Computed values

YNi4Sn (P6/mmm, No. 191) was studied in r²SCAN, where its largest atomic magnetic moment equals 0.20 μ_B, its μ_0M equals 0.07 T, its magnitude of the spin polarization at the Fermi level equals 3 % and its energy of the lowest non-ferromagnetic order relative to the ferromagnetic state equals 2 meV per magnetic atom.
Within r²SCAN, EuPtSb (F-43m) is found to have a largest atomic magnetic moment of 6.57 μ_B, a μ_0M of 0.00 T, a magnitude of the spin polarization at the Fermi level of 0.0 % and an energy of the lowest non-ferromagnetic order relative to the ferromagnetic state of -20 meV per magnetic atom.